Computed values

Ba2ZrPbO6 in P4/mmm / GGA-PBE / unit cell dimension a 6.041 Å / c 4.292 Å / mass density 7.093 g/cm3 / mean nearest-neighbour (NN) spacing 2.292 Å